Computed values

According to LAK on r2SCAN geometries, an O atom (bonded to 1 In, 2 Ga and 1 Zn; 2.87 Å from the defect) at an O vacancy holding two H (charge +2; as one H on metal and a hydroxyl; the missing O was bonded to 1 In, 1 Ga and 2 Zn; nearest metals Ga at 1.8 Å, In at 2.1 Å, Zn at 2.4 Å, Zn at 2.5 Å and In at 3.5 Å) in amorphous InGaZnO4 generated with a cooling rate of 270 K/ps (remark: such values missed their lab check; a learned potential made the glass) has a ¹⁷O quadrupolar coupling constant C_Q of -1.70 MHz.